DFT results

Within HISS, Hf on Ga's site with added H near the interface of amorphous Al2O3 on amorphous InGa3Zn2O8 (2.2 Å into the amorphous InGa3Zn2O8 from interface 1) (remark: one site in one model; not checked against measurements) is found to have a dissociation energy for release of a free H atom, EF = E_VBM of a-InGa₃Zn₂O₈ of 6.02 eV, a binding energy of H relative to a free H atom (positive if bound), Fermi level at midgap of amorphous InGa₃Zn₂O₈ of 4.11 eV and an energy released on binding a free H atom, with the Fermi level at the conduction-band minimum of amorphous InGa₃Zn₂O₈ of 2.20 eV.